First-principles data

| Formula | Symmetry | Case | Theory | Remark | Result |
|---|---|---|---|---|---|
| VMoO5F | P31m | - | r2SCAN+U with the gap of HSE06, with independent particles | - | thin-film extinction coefficient (k) at λ = 248 nm 1.24; 248 nm refractive index (RI) of the film 3.07 |
| Mn2Ni8Ga4AlSi | R-3m | - | r2SCAN | - | crystallographic density Dx 8.01 g/cm^3; energy relative to the most stable decomposition products 54 meV atom⁻¹; energy of cohesion 4.37 eV atom⁻¹; electronic DOS g(EF) 0.44 per eV per atom |
| Ge31Si | P-42m | - | a photodiode's simulation (drift-diffusion, with HSE06's gap and carriers and r2SCAN's spectrum) | - | photodiode 3 dB bandwidth 155.45 GHz; product of 3 dB bandwidth and QE 120.97 GHz; saturation photocurrent density 72734.2 A/cm²; quantum efficiency η at λ = 940 nm 78 % |
| α-NbO2 | I41/a | - | Boltzmann equation in r2SCAN | - | relative coherence contribution to the lattice thermal conductivity at 300 K (BTE, r2SCAN) 18.31 %; mean fractional phonon linewidth at T = 300 K from r²SCAN Boltzmann transport calculations 2.36 % |
| nickel gallium germanide (Ni2GaGe) | Fm-3m | - | r2SCAN | - | formation energy per atom -0.17 eV atom⁻¹ |
| LiCu12Al16 intermetallic | I-43m | - | PBEsol | - | formation energy per atom -0.14 eV atom⁻¹ |
| HgCdSi2As4 | I-4 | - | HSE06 | - | calculated band gap 0.96 eV |
| Ni3InGe2 | P6/mmm | element: In | a learned potential, harmonic, on a structure that the potential relaxed and DFT didn't | - | frequency of the softest zone-centre optic mode with a machine-learning interatomic potential (negative when imaginary) 69 cm-1; MLIP highest zone-center phonon frequency without the non-analytical correction 300 cm-1; lowest cell-doubling zone-boundary phonon frequency (MLIP, imaginary modes shown as negative) 60 cm-1; frequency of the most unstable phonon mode with a machine-learned interatomic potential (negative, or 0 if all modes are stable) 0 cm-1; maximum phonon frequency (machine-learning potential) 330 cm-1; mean phonon frequency ⟨ω⟩ (MLIP) 174 cm-1 |
| Ba5Hf2W2O15 | P-3m1 | - | r2SCAN | - | formation energy per atom -3.23 eV atom⁻¹ |
| Ba2ScPaO6 | C2/m | - | LDA | without LO-TO splitting | highest-frequency Γ mode without LO–TO splitting 763 cm-1 |
| titanium vanadium oxide (TiVO3) | R3c | - | r2SCAN, from the elastic constants | - | longitudinal sound velocity vl (polycrystalline average) 8.31 km/s; vt (polycrystal) 4.28 km/s; ΘD (elastic) 656 K |
| aluminum titanium oxide (Al2TiO5) | P-1 | - | a learned potential, harmonic, on a structure that the potential relaxed and DFT didn't | - | frequency of the softest zone-centre optic mode with a machine-learning interatomic potential (negative when imaginary) 105 cm-1; MLIP highest zone-center phonon frequency without the non-analytical correction 922 cm-1; lowest cell-doubling zone-boundary phonon frequency (MLIP, imaginary modes shown as negative) 58 cm-1; frequency of the most unstable phonon mode with a machine-learned interatomic potential (negative, or 0 if all modes are stable) 0 cm-1; maximum phonon frequency (machine-learning potential) 987 cm-1; mean phonon frequency ⟨ω⟩ (MLIP) 468 cm-1 |